Computed values

## Ba3PbCa4Te8 (I4/mmm)
PET-OMat-S (machine-learned potential) results
polycrystalline shear modulus in the Voigt-Reuss-Hill approximation: 19.51 GPa
Hill Young's modulus EH: 48.96 GPa
max. Γ phonon freq. (computed cell): 167.8 cm^-1
E_mix (ref. BaCaTe2 and PbCaTe2, both P4/mmm): 6.098 meV atom⁻¹
Poisson's ratio (Voigt–Reuss–Hill average): 0.255
longitudinal wave velocity of the polycrystalline aggregate: 3.472 km/s

## AgSbH4F2 (I4/mmm)
SevenNet-0 (machine-learned potential) results
polycrystalline shear modulus in the Voigt-Reuss-Hill approximation: 12.28 GPa
Hill Young's modulus EH: 30.88 GPa
max. Γ phonon freq. (computed cell): 2027 cm^-1
Poisson's ratio (Voigt–Reuss–Hill average): 0.258

## MgYScPd3 (I4/mmm)
MACE-MPA-0 (machine-learned potential) results
polycrystalline shear modulus in the Voigt-Reuss-Hill approximation: 28.55 GPa
Hill Young's modulus EH: 77.41 GPa
max. Γ phonon freq. (computed cell): 264.5 cm^-1
E_mix (ref. MgSc2Pd3 and MgY2Pd3, both P4/mmm): 15.49 meV atom⁻¹
Poisson's ratio (Voigt–Reuss–Hill average): 0.355
longitudinal wave velocity of the polycrystalline aggregate: 4.257 km/s

## reidite (ZrSiO4) (I4_1/a)
r²SCAN results
polycrystalline shear modulus in the Voigt-Reuss-Hill approximation: 116.4 GPa
Hill Young's modulus EH: 301.9 GPa
elastic constant C11: 450.3 GPa
elastic constant C12: 196.6 GPa
elastic constant C13: 156.4 GPa
elastic constant C33: 339.9 GPa
experimental value: ZrSiO4 (phase not stated): shear modulus = 109 GPa (isotropic average); ZrSiO4 (zircon, I41/amd): Young's modulus = 195 GPa (298 K)

## Ag5Al4 (I4/mmm)
EAM (force field) results
polycrystalline shear modulus in the Voigt-Reuss-Hill approximation: 30.84 GPa
Hill Young's modulus EH: 84.22 GPa
elastic constant C11: 152.8 GPa
elastic constant C12: 69.31 GPa
elastic constant C13: 91.04 GPa
elastic constant C33: 131.5 GPa

## Cs2AgAuTe2 (P-6m2)
PET-MAD-S 1.6 (machine-learned potential) results
polycrystalline shear modulus in the Voigt-Reuss-Hill approximation: 13.98 GPa
Hill Young's modulus EH: 35.46 GPa
elastic constant C11: 62.25 GPa
elastic constant C12: 28.05 GPa
elastic constant C13: 14.10 GPa
elastic constant C33: 24.50 GPa

## CoPd5 (Cmmm)
MEAM (force field) results
polycrystalline shear modulus in the Voigt-Reuss-Hill approximation: 85.30 GPa
Hill Young's modulus EH: 228.1 GPa
Poisson's ratio (Voigt–Reuss–Hill average): 0.337
longitudinal wave velocity of the polycrystalline aggregate: 5.440 km/s
shear sound speed (polycrystalline): 2.698 km/s
Debye temperature ΘD from the average sound velocity: 374.4 K

## Pd3AuBi6Sb2 (R-3)
SevenNet-0 (machine-learned potential) results
polycrystalline shear modulus in the Voigt-Reuss-Hill approximation: 7.66 GPa
Hill Young's modulus EH: 22.15 GPa
elastic constant C11: 78.00 GPa
elastic constant C12: 65.70 GPa
elastic constant C13: 60.38 GPa
elastic constant C33: 86.24 GPa

## Zr2Ni2Au (P4/mbm)
PET-OMat-S (machine-learned potential) results
polycrystalline shear modulus in the Voigt-Reuss-Hill approximation: 54.77 GPa
Hill Young's modulus EH: 146.1 GPa
elastic constant C11: 219.1 GPa
elastic constant C12: 98.59 GPa
elastic constant C13: 126.0 GPa
elastic constant C33: 183.0 GPa

## ZrMnZn3Cu (R3m)
PET-OMat-S (machine-learned potential) results
polycrystalline shear modulus in the Voigt-Reuss-Hill approximation: 52.25 GPa
Hill Young's modulus EH: 133.5 GPa
max. Γ phonon freq. (computed cell): 313.4 cm^-1
E_mix (ref. ZrMnZn4 and ZrMnCu4, both F-43m): -29.77 meV atom⁻¹
Poisson's ratio (Voigt–Reuss–Hill average): 0.278
longitudinal wave velocity of the polycrystalline aggregate: 4.746 km/s

## Ta2Mo4C5 (P1)
PET-MAD-S 1.6 (machine-learned potential) results
polycrystalline shear modulus in the Voigt-Reuss-Hill approximation: 112.5 GPa
Hill Young's modulus EH: 285.6 GPa
max. Γ phonon freq. (computed cell): 728.7 cm^-1
E_mix (ref. Mo6C5 and Ta6C5, both C2/m): -0.466 meV atom⁻¹
Poisson's ratio (Voigt–Reuss–Hill average): 0.269
longitudinal wave velocity of the polycrystalline aggregate: 5.824 km/s

## ZrPt4Hg4 (I4/mmm)
MACE-MPA-0 (machine-learned potential) results
polycrystalline shear modulus in the Voigt-Reuss-Hill approximation: 19.52 GPa
Hill Young's modulus EH: 55.97 GPa
elastic constant C11: 186.9 GPa
elastic constant C12: 131.1 GPa
elastic constant C13: 118.0 GPa
elastic constant C33: 160.8 GPa

## Sn2PbSi3C4Ge2 (P1)
PET-OMat-S (machine-learned potential) results
polycrystalline shear modulus in the Voigt-Reuss-Hill approximation: 37.40 GPa
Hill Young's modulus EH: 98.30 GPa
max. Γ phonon freq. (computed cell): 798.1 cm^-1
Poisson's ratio (Voigt–Reuss–Hill average): 0.314
longitudinal wave velocity of the polycrystalline aggregate: 4.878 km/s
shear sound speed (polycrystalline): 2.539 km/s

## Sc6S5 (C2/m)
PET-OMat-S (machine-learned potential) results
polycrystalline shear modulus in the Voigt-Reuss-Hill approximation: 43.93 GPa
Hill Young's modulus EH: 112.5 GPa
Poisson's ratio (Voigt–Reuss–Hill average): 0.280
longitudinal wave velocity of the polycrystalline aggregate: 6.459 km/s
shear sound speed (polycrystalline): 3.571 km/s
Debye temperature ΘD from the average sound velocity: 445.1 K

## Cs4Rb4Te3Se (I4mm)
r²SCAN results
polycrystalline shear modulus in the Voigt-Reuss-Hill approximation: 4.82 GPa
Hill Young's modulus EH: 12.79 GPa
E_mix (ref. CsRbTe and CsRbSe, both P4/nmm): 4.352 meV atom⁻¹
Poisson's ratio (Voigt–Reuss–Hill average): 0.326
longitudinal wave velocity of the polycrystalline aggregate: 2.326 km/s
shear sound speed (polycrystalline): 1.183 km/s

## LuTeH (P-6m2)
r²SCAN results
polycrystalline shear modulus in the Voigt-Reuss-Hill approximation: 58.43 GPa
Hill Young's modulus EH: 140.2 GPa
elastic constant C11: 147.1 GPa
elastic constant C12: 43.11 GPa
elastic constant C13: 39.81 GPa
elastic constant C33: 161.1 GPa

## CoPS (Pmn21)
GGA-PBEsol results
polycrystalline shear modulus in the Voigt-Reuss-Hill approximation: 125.7 GPa
Hill Young's modulus EH: 304.3 GPa
Poisson's ratio (Voigt–Reuss–Hill average): 0.210
longitudinal wave velocity of the polycrystalline aggregate: 8.136 km/s
shear sound speed (polycrystalline): 4.928 km/s
Debye temperature ΘD from the average sound velocity: 688.9 K

## MnFePd2Ni4 (Pm)
MACE-MPA-0 (machine-learned potential) results
polycrystalline shear modulus in the Voigt-Reuss-Hill approximation: 80.63 GPa
Hill Young's modulus EH: 210.0 GPa
Poisson's ratio (Voigt–Reuss–Hill average): 0.302

## Mg4Pd2Ag3 (P-3m1)
MACE-MPA-0 (machine-learned potential) results
polycrystalline shear modulus in the Voigt-Reuss-Hill approximation: 21.63 GPa
Hill Young's modulus EH: 58.81 GPa
elastic constant C11: 117.7 GPa
elastic constant C12: 53.85 GPa
elastic constant C13: 37.20 GPa
elastic constant C33: 135.5 GPa

## CoCuSn4 (P4/mmm)
PET-OMat-S (machine-learned potential) results
polycrystalline shear modulus in the Voigt-Reuss-Hill approximation: 23.54 GPa
Hill Young's modulus EH: 62.75 GPa
elastic constant C11: 92.02 GPa
elastic constant C12: 60.07 GPa
elastic constant C13: 39.51 GPa
elastic constant C33: 101.3 GPa

## Ni3GeSi (P-6m2)
SevenNet-0 (machine-learned potential) results
polycrystalline shear modulus in the Voigt-Reuss-Hill approximation: 37.20 GPa
Hill Young's modulus EH: 104.1 GPa
elastic constant C11: 239.1 GPa
elastic constant C12: 180.1 GPa
elastic constant C13: 112.4 GPa
elastic constant C33: 260.0 GPa

## Y6AsSb5 (C2/m)
MACE-MPA-0 (machine-learned potential) results
polycrystalline shear modulus in the Voigt-Reuss-Hill approximation: 37.27 GPa
Hill Young's modulus EH: 92.65 GPa
Poisson's ratio (Voigt–Reuss–Hill average): 0.243
longitudinal wave velocity of the polycrystalline aggregate: 4.360 km/s
shear sound speed (polycrystalline): 2.540 km/s
Debye temperature ΘD from the average sound velocity: 272.6 K

## CaLa2Ni4Ga2 (C2/m)
PET-OMat-S (machine-learned potential) results
polycrystalline shear modulus in the Voigt-Reuss-Hill approximation: 23.22 GPa
Hill Young's modulus EH: 63.13 GPa
Poisson's ratio (Voigt–Reuss–Hill average): 0.359
longitudinal wave velocity of the polycrystalline aggregate: 4.021 km/s
shear sound speed (polycrystalline): 1.884 km/s
Debye temperature ΘD from the average sound velocity: 234.5 K

## InGa4Sb5 (I-4)
MACE-MPA-0 (machine-learned potential) results
polycrystalline shear modulus in the Voigt-Reuss-Hill approximation: 23.91 GPa
Hill Young's modulus EH: 61.40 GPa
elastic constant C11: 73.30 GPa
elastic constant C12: 30.73 GPa
elastic constant C13: 37.93 GPa
elastic constant C33: 66.85 GPa

## V3CrMn (Cmcm)
PET-OMat-S (machine-learned potential) results
polycrystalline shear modulus in the Voigt-Reuss-Hill approximation: 73.78 GPa
Hill Young's modulus EH: 198.5 GPa
Poisson's ratio (Voigt–Reuss–Hill average): 0.345
longitudinal wave velocity of the polycrystalline aggregate: 6.684 km/s
shear sound speed (polycrystalline): 3.248 km/s
Debye temperature ΘD from the average sound velocity: 470.3 K

## Cd2BiSbAs2O10 (P1)
MACE-MPA-0 (machine-learned potential) results
polycrystalline shear modulus in the Voigt-Reuss-Hill approximation: 22.82 GPa
Hill Young's modulus EH: 57.74 GPa
max. Γ phonon freq. (computed cell): 789.3 cm^-1
E_mix (ref. CdBiAsO5 and CdSbAsO5, both P-1): -1.853 meV atom⁻¹
Poisson's ratio (Voigt–Reuss–Hill average): 0.265
longitudinal wave velocity of the polycrystalline aggregate: 3.494 km/s

## Cd4ZnSTe2Se2 (C2)
Stillinger-Weber (force field) results
polycrystalline shear modulus in the Voigt-Reuss-Hill approximation: 27.56 GPa
Hill Young's modulus EH: 70.47 GPa
max. Γ phonon freq. (computed cell): 362.9 cm^-1
E_mix (ref. Cd4ZnSTe4 and Cd4ZnSSe4, both Imm2): 10.41 meV atom⁻¹
Poisson's ratio (Voigt–Reuss–Hill average): 0.278
longitudinal wave velocity of the polycrystalline aggregate: 3.999 km/s

## La5YAg4 (P4/mmm)
SevenNet-0 (machine-learned potential) results
polycrystalline shear modulus in the Voigt-Reuss-Hill approximation: 6.94 GPa
Hill Young's modulus EH: 19.78 GPa
elastic constant C11: 52.27 GPa
elastic constant C12: 38.91 GPa
elastic constant C13: 39.79 GPa
elastic constant C33: 58.45 GPa

## Ba2SH2 (P-3m1)
r²SCAN results
polycrystalline shear modulus in the Voigt-Reuss-Hill approximation: 20.64 GPa
Hill Young's modulus EH: 51.92 GPa
elastic constant C11: 61.46 GPa
elastic constant C12: 20.46 GPa
elastic constant C13: 24.03 GPa
elastic constant C33: 61.87 GPa

## Rh4Ni (I4/m)
PET-OMat-S (machine-learned potential) results
polycrystalline shear modulus in the Voigt-Reuss-Hill approximation: 124.8 GPa
Hill Young's modulus EH: 318.9 GPa
elastic constant C11: 377.6 GPa
elastic constant C12: 158.2 GPa
elastic constant C13: 180.1 GPa
elastic constant C33: 351.3 GPa

## Mg4Ru2AlIn (C2/m)
PET-OMat-S (machine-learned potential) results
polycrystalline shear modulus in the Voigt-Reuss-Hill approximation: 30.36 GPa
Hill Young's modulus EH: 80.80 GPa
max. Γ phonon freq. (computed cell): 335.1 cm^-1
E_mix (ref. Mg2RuIn and Mg2RuAl, both P63/mmc): 0.929 meV atom⁻¹
Poisson's ratio (Voigt–Reuss–Hill average): 0.331
longitudinal wave velocity of the polycrystalline aggregate: 4.959 km/s

## Co4Pd8Ni3Pt (R3m)
PET-OMat-S (machine-learned potential) results
polycrystalline shear modulus in the Voigt-Reuss-Hill approximation: 68.84 GPa
Hill Young's modulus EH: 182.6 GPa
elastic constant C11: 281.2 GPa
elastic constant C12: 127.9 GPa
elastic constant C13: 113.3 GPa
elastic constant C33: 301.3 GPa